Simulation summary

[r2SCAN on r2SCAN+rVV10 geometries] Si(100)-(2×1) with every dimer capped by one OH and one H, the OH groups aligned on one side of the row, reacted BCl3 (split into BCl2HO (with OH from the slab, with no bond to the surface) and Cl (on Si)), 0.85 nm⁻² coverage (remark: other products may be lower): change in vacuum level on adsorption (after minus before) = 0.74 eV
[r2SCAN on r2SCAN+rVV10 geometries] amorphous SiO2 with 4.1 OH per nm², adsorbed product of the step O-H* + O-Si(nPr)Cl2* → (O)2Si(nPr)Cl* + HCl (earlier: Si(nPr)Cl3 binds at O-H and loses Cl as HCl), coverage 0.69 per nm² (remark: one small patch, and a learned potential made the glass; the surface is metastable, as it has a lower form; the product may have lower forms): change in vacuum level on adsorption (after minus before) = -0.17 eV
[r2SCAN on r2SCAN+rVV10 geometries] HfO2(-111) (monoclinic, clean surface), reacted acetylacetone (enol) (split into C5H7O2 (on Hf) and H (on O)), 0.76 nm⁻² coverage (remark: other products may be lower): change in vacuum level on adsorption (after minus before) = -0.79 eV
[r2SCAN on r2SCAN+rVV10 geometries] hydroxylated α-Al2O3(0001) surface with 15.3 bridging OH groups per nm², intact adsorbed GaMe, 0.73 nm⁻² coverage: change in vacuum level on adsorption (after minus before) = 0.52 eV